First-principles data

1. MgInAlO4 [P4_122]: DFT (r2SCAN) (remark: signs depend on the cell's orientation) ionic contribution to the Pockels coefficient r41 0.02 pm/V